We ran r2SCAN+rVV10 on a near-interface Si-O bond (regular, non-defective) in the SiO2/Si0.5Ge0.5(001) stack, Si0.5Ge0.5 strained to Si (0.6 Å into the Si0.5Ge0.5 from interface 1, total charge 0, reaction: Si-O + NH3 → Si-NH2 + H-O) (remark: one path at one site in one model; the bonds that change differ from those named; not checked against measurements) and found that its energy of reaction (final minus initial state) is 1.51 eV.